Compound	System	Method	Remark	d(Cl_ads–Si_surf), shortest [angstrom]	h(Mo) of the precursor above the uppermost heavy atom of the unperturbed layer [angstrom]	net QTAIM (Bader) charge of the adsorbed species [e]
amorphous SiO2 with 4.1 OH per nm²	MoCl5 adsorbed on a full inhibitor layer of dichlorodimethylsilane (bound by SiMe2Cl2 + H* → SiC2H6Cl* + HCl; 2.8 per nm²), less one molecule per cell,, 1.45 nm² cell	r2SCAN+rVV10	one patch of a glass that a learned potential made; the slab has a lower form	3.50	0.2	0.00